Compound & System & Method & Remark & Bader net atomic charge of the reacting W at the saddle point [e] & Bader net atomic charge of the reacting C at the saddle point [e] & Bader net atomic charge of the reacting H at the saddle point [e] \\
\hline
clean W(110) & reaction HfCp(NMe2)3 → C11H22HfN3* + H* (by C-H scission; HfCp(NMe2)3 = (cyclopentadienyl)tris(dimethylamido)hafnium) at a full inhibitor layer of benzotriazole (bound by benzotriazole → C6H5N3*; 2.0 per nm²), surface cell area 1.48 nm² & r2SCAN+rVV10 & an unconfirmed saddle & 0.15 & 0.51 & -0.35 \\